Task: estimate the r²SCAN+rVV10 result for the reaction C-H* + RuO4 → C-(RuO4·H)* at a full inhibitor layer of HCOOH (bound by HCOOH + OH* → CHO2* + H2O; 1.4 per nm²), less one molecule per cell, on methyl-functionalized amorphous SiO2 (model of SiOCH) with 2.8 Si-CH3/nm² and 1.4 OH/nm² (1.45 nm² cell) (remark: one patch of a glass that a learned potential made; the slab may have a lower form).
Answer: atoms-in-molecules (AIM) charge of the reacting C atom at the transition state -0.86 e and atoms-in-molecules (AIM) charge of the reacting H atom at the transition state 0.45 e

Task: estimate the transition-state theory on r²SCAN+rVV10 result for the reaction Si-H + H2 → Si-H + H2 of one molecule with one Si-H bond in hydrogenated amorphous silicon, with 10% H (modelled as H12Si108) (at one 1.5 Å bond picked as typical, with the attacked Si bonded to H at 1.50, Si at 2.33, Si at 2.35 and Si at 2.48 Å, and the leaving H to 1 Si) (remark: not checked against measurements; a learned potential made the glass; other bonds change too; no tunnelling or back reaction).
Answer: lg A at 25 °C (prefactor A in s⁻¹, incl. ZPVE contribution) 13.1, log10 of the rate constant in s⁻¹ from the pre-reaction complex at 400 °C -4.5, lg A at 400 °C (prefactor A in s⁻¹, incl. ZPVE contribution) 12.4, log10 of the rate constant in s⁻¹ from the pre-reaction complex at 900 °C 2.4 and lg A at 900 °C (prefactor A in s⁻¹, incl. ZPVE contribution) 12.0

Q: What does HSE06 on r²SCAN geometries give for an O atom (bonded to 1 In, 1 Ga and 1 Zn; 3.12 Å from the defect) at an O vacancy holding one H (charge +1; as H on metal; the missing O was bonded to 2 In and 2 Zn; nearest metals Zn at 2.0 Å, Zn at 2.0 Å, In at 2.1 Å, Zn at 3.2 Å and Ga at 3.3 Å) in InGaZnO4 quenched into the amorphous state at 270 K ps⁻¹ (remark: such values missed their lab check; a learned potential made the glass; includes a lasting rearrangement of the glass)?
A: The ¹⁷O NMR quadrupolar coupling parameter C_Q is 4.91 MHz.

Task: estimate the DFT (r2SCAN) result for a nearest-neighbor Al_Hf–N_O pair in monoclinic HfO2 (space group P21/c, monoclinic) (charge +2, on the O site with 3 Hf at 2.04 to 2.14 Å, atom: Hf with 6 O at 2.03 to 2.22 Å and 1 N at 2.43 Å, 2.2 Å from the defect).
Answer: ground-state partial charge on hafnium from Bader analysis 2.60 e and defect-induced change in the Bader charge on hafnium -0.05 e

Task: estimate the B3LYP-D4/C-PCM result for the third intermediate in the aqueous cleavage of the Si-Ge bond of Si(GeH3)F2-GeH3 (a cluster model of SiGe) by F⁻ (3 further explicit waters, etchant at 1 mol/L, associative path; at this point: with the bond broken and a new group on the center).
Answer: length of the Si–Ge bond to the leaving group 6.145 Å, length of the new Si-O bond 1.732 Å and angle subtended at the central atom by the added group and the leaving group 3 deg

Q: What does rev-vdW-DF2 give for Rh(cyclo[CCHCHCHCH])(CH2CHCHCH2)* on the Rh(211) surface?
A: The net Bader charge of the adsorbate is -0.29 e, the ΔΦ (after minus before adsorption) at one adsorbate per 1.78 nm² is -0.68 eV and the maximum harmonic vibrational wavenumber of the adsorbate is 3112 cm⁻¹.

Q: What does r²SCAN+rVV10 give for one N2 molecule in amorphous Si40C44H60 (SiC:H, [H] = 42 at.%) (at one cell's lowest site, centred 2.46 Å from the nearest atom of the undisturbed glass, closest contact N to H 2.40 Å, at rest) (remark: the glass is a bond-switching model)?
A: The net charge of the molecule from Bader analysis is -0.03 e, the length of the intramolecular bond (r_intra) is 1.113 Å, the maximum displacement magnitude among the glass matrix atoms is 0.13 Å and the energy cost of deforming the glass is 0.02 eV.

Q: What does DFT (r2SCAN) give for cubic Mo (space group Im-3m, cubic) (under a constant hydrostatic pressure of 8 GPa, in tension along [111], other stresses relaxed, stress and strain counted from the hydrostatic state)?
A: The tensile Cauchy stress σ at a strain of 1% is 2.89 GPa, the tensile Cauchy stress σ at a strain of 2.5% is 6.95 GPa, the tensile Cauchy stress σ at a strain of 5% is 12.8 GPa, the tensile Cauchy stress σ at a strain of 7.5% is 17.7 GPa, the tensile Cauchy stress σ at a strain of 10% is 21.6 GPa and the tensile Cauchy stress σ at a strain of 12.5% is 24.5 GPa.